With PBEsol, we obtain for the strontium nickel manganese germanide SrNiMnGe2 in I-4m2 (constrained to the SrPdMnGe2 lattice) a density of states N(E) averaged over approximately E_F ± 0.2 eV of 0.576 states/eV per atom, a degree of spin polarisation around E_F of 12.81 %, a highest spin moment of any atom of 2.986 μB, a MAE per atom (> 0 for easy axis) of 0.025 meV atom⁻¹, a magnetocrystalline anisotropy energy per unit volume (positive values favor an easy axis) of 0.206 MJ/m³ and an orbital magnetic moment of the most magnetic element of 0.007 μB.

With r2SCAN, we obtain for the Ca-Cu-Ga compound CaCu2Ga in R-3m (constrained to the CaCu2Al lattice) a density of states N(E) averaged over approximately E_F ± 0.2 eV of 0.393 states/eV per atom, an average Fermi velocity of 7.634 10⁵ m/s, a VRH shear modulus G of 31.55 GPa, a Hill-averaged Young's modulus of 80.30 GPa, a C11 of 159.4 GPa and a C12 of 52.43 GPa.

With r2SCAN, we obtain for the cobalt platinum nickel silicide CoPtNi2Si4 in Pm a density of states N(E) averaged over approximately E_F ± 0.2 eV of 0.258 states/eV per atom.

Calculations on the copper indium tin antimonide Cu4InSn2Sb in I4/mmm with r²SCAN+rVV10 yield a density of states N(E) averaged over approximately E_F ± 0.2 eV of 0.428 states/eV per atom.